DFT results

formula, symmetry, case, functional, remark, result
intermetallic Co₂Pd₂Ni, #160, "(11-20) surface, 3.9 Å thick film", HSE12s, doubtful: it includes the strain energy of another functional's geometry, specific surface energy 1.4 J/m²
NbIr, P4/mmm, "Ag substituting for Nb, 1 in 16", r2SCAN+SOC, -, substitution energy 1.9 eV
Mo4WAl, C2/m, -, PBEsol, -, longitudinal wave velocity of the polycrystalline aggregate 6.097 km/s; S-wave velocity of the polycrystalline material 3.268 km/s; Debye temperature derived from elastic moduli 438.3 K
neodymium aluminum hydride NdAlH₆, #166, -, HSE06, -, "near-Fermi-level density of states (DOS, window half-width ≈ 0.2 eV) 0.360 states/eV per atom; spin polarization near the Fermi level 100 %; maximum local spin moment 2.958 Bohr magnetons"